GW (G₀W₀@LDA) run on NaSbO2 (space group P4mm, #99), biaxially strained by +2% in the (110) plane, cell otherwise fixed finished: calculated energy gap = 2.06 eV